Calculated properties

Crystal & Space group & Functional & N(E) within ~0.2 eV of EF [states/eV per atom] \\
\hline
PtPdSi2 & No. 26 & PBEsol & 0.248 \\